DFT (PBE) run on BaCaLuAsO6 [#131], -1% (001) biaxial strain finished: average volume per atom = 12.9 Å3/atom